Simulation summary

HfZr5GaSb2 (Amm2) (-3% biaxial strain in the (001) plane, other dimensions held) was studied in PBEsol, where its D(E) averaged from about 0.2 eV below to about 0.2 eV above EF equals 0.318 states/eV per atom, its E_strain equals 36.03 meV/atom and its mean in-plane stress (negative in compression) equals -9.722 GPa.
TiTa2VC4 (R3m) was studied in r²SCAN, where its D(E) averaged from about 0.2 eV below to about 0.2 eV above EF equals 0.374 states/eV per atom.
InGeP (#160) was studied in BLYP, where its D(E) averaged from about 0.2 eV below to about 0.2 eV above EF equals 0.299 states/eV per atom and its ⟨vF⟩ equals 7.632 10⁵ m/s.
Ag3Cu3La2Sr (#189) (under uniaxial strain of -1.6% in the [11-20] direction) was studied in r²SCAN, where its D(E) averaged from about 0.2 eV below to about 0.2 eV above EF equals 0.618 states/eV per atom, its E_strain equals 0.737 meV/atom and its uniaxial tensile stress (negative in compression) equals -0.622 GPa.
Within PBEsol, Al3NbCN3 (#156) is found to have a D(E) averaged from about 0.2 eV below to about 0.2 eV above EF of 0.246 states/eV per atom.
Ba2ZnGa (Imm2) was studied in HSE12s+SOC (remark: doubtful), where its D(E) averaged from about 0.2 eV below to about 0.2 eV above EF equals 0.669 states/eV per atom.
Within HSE12+SOC, Ga3Hg4MgCa2 (#115) is found to have a D(E) averaged from about 0.2 eV below to about 0.2 eV above EF of 0.314 states/eV per atom.
Mg2Au2Ga (Fdd2) was studied in LDA, where its D(E) averaged from about 0.2 eV below to about 0.2 eV above EF equals 0.311 states/eV per atom and its total energy with respect to the Immm structure equals 19.88 meV/atom.